First-principles data

When LiAuTe (P63/mmc) is calculated with HSEsol, the theoretical smallest direct gap is 0.298 eV.
We ran HSE06@PBE on ordered AlSe0.5S0.5 (No. 156) and found that its theoretical smallest direct gap is 3.122 eV.
We ran HSE06@PBE on Pt2 S3 Tl1 (No. 164) and found that its theoretical smallest direct gap is 1.695 eV.
We ran HSE06@PBE on AgAlSSe (Cc) (+1.5% biaxial strain in the (010) plane) and found that its theoretical smallest direct gap is 2.463 eV.